DFT results

Zr4AuZn3 (P4/mmm) by r2SCAN => volumetric mass density 8.397 g/cm3, nearest-neighbor distance averaged over all atoms 2.888 Å, lattice parameter a 3.312 Å, c 13.67 Å, mean distance between the gold site and the 8 closest atoms 2.963 Å
MgCdZn2Se3S (Cm) by HSE06 => volumetric mass density 4.558 g/cm3, nearest-neighbor distance averaged over all atoms 2.449 Å, lattice parameter a 8.196 Å, lattice parameter b 8.158 Å, c 7.136 Å, interaxial angle β in the conventional cell 125.0 degrees
Mg2Y3Zn (P-3m1) by r2SCAN => volumetric mass density 4.071 g/cm3, nearest-neighbor distance averaged over all atoms 3.191 Å, lattice parameter a 5.261 Å, c 6.477 Å, mean distance between the zinc site and the 8 closest atoms 3.204 Å
Mg2Pb4TeSSe4 (C2/m) by r2SCAN => volumetric mass density 6.939 g/cm3, nearest-neighbor distance averaged over all atoms 2.876 Å, lattice parameter a 7.353 Å, lattice parameter b 12.83 Å, c 7.341 Å, interaxial angle β in the conventional cell 110.7 degrees
HgIn4Sb4Se (R3m) by r2SCAN => volumetric mass density 5.948 g/cm3, nearest-neighbor distance averaged over all atoms 2.768 Å, lattice parameter a 4.608 Å, c 55.83 Å, mean distance between the antimony site and the 4 closest atoms 2.822 Å
Zn3STe2 (Cc) by r2SCAN => volumetric mass density 5.300 g/cm3, nearest-neighbor distance averaged over all atoms 2.446 Å, lattice parameter a 7.187 Å, lattice parameter b 12.45 Å, c 7.173 Å, interaxial angle β in the conventional cell 109.3 degrees
CaPdZnGa2 (I-4m2) by r2SCAN => volumetric mass density 6.197 g/cm3, nearest-neighbor distance averaged over all atoms 2.665 Å, lattice parameter a 4.234 Å, c 10.50 Å, mean distance between the zinc site and the 4 closest atoms 2.519 Å
Ba2SrAl2MoO9 (P-3m1) by r2SCAN => volumetric mass density 6.042 g/cm3, nearest-neighbor distance averaged over all atoms 2.071 Å, lattice parameter a 5.541 Å, c 6.781 Å, mean interatomic distance between strontium and its 12 nearest neighbouring atoms 2.763 Å, mean interatomic distance between barium and its 12 nearest neighbouring atoms 2.774 Å
SnHg2ZnTe4 (P3m1) by r2SCAN => volumetric mass density 6.341 g/cm3, nearest-neighbor distance averaged over all atoms 2.797 Å, lattice parameter a 4.517 Å, c 16.24 Å, mean distance between the tin site and the 4 closest atoms 3.127 Å
Zn4SSe2Te (Cmmm) by PBEsol => volumetric mass density 6.420 g/cm3, nearest-neighbor distance averaged over all atoms 2.597 Å, lattice parameter a 7.609 Å, lattice parameter b 10.66 Å, c 3.692 Å, mean distance between the zinc site and the 6 closest atoms 2.658 Å
Rb2AgInBr4 (P2/m) by r2SCAN => volumetric mass density 4.188 g/cm3, nearest-neighbor distance averaged over all atoms 3.091 Å, lattice parameter a 7.799 Å, lattice parameter b 4.753 Å, c 8.108 Å, interaxial angle β in the conventional cell 109.8 degrees
CaMgRh2O2 (Fmmm) by PBEsol => volumetric mass density 5.951 g/cm3, c 11.85 Å